Calculated properties

DFT (r2SCAN) gives CoPd2Ni3GeSi5 [Pmm2] a density of 7.298 g/cm³, a mean distance to the nearest neighbour of 2.320 Å, a lattice constant a of 3.175 Å, a lattice constant b of 3.248 Å, a lattice constant c of 14.58 Å and a mean distance from the Pd site to its 12 nearest neighbours of 2.713 Å.

r2SCAN+rVV10 predicts that SnPb3O6 [R3] has a density of 8.369 g/cm³, a mean distance to the nearest neighbour of 2.132 Å, a lattice constant a of 5.596 Å and a mean distance from the Pb site to its first shell of neighbours of 2.240 Å.

DFT (r2SCAN) predicts that Rb6Fe2O5 [Cm] has a density of 4.008 g/cm³, a mean distance to the nearest neighbour of 2.302 Å, a lattice constant a of 7.195 Å, a lattice constant b of 11.74 Å, a lattice constant c of 6.944 Å and a β of the conventional cell of 95.64 °.

DFT (PBEsol) gives V6CSe2 [C2/m] a density of 6.925 g/cm³, a mean distance to the nearest neighbour of 2.218 Å, a lattice constant a of 10.43 Å, a lattice constant b of 3.078 Å, a lattice constant c of 7.108 Å and a β of the conventional cell of 91.57 °.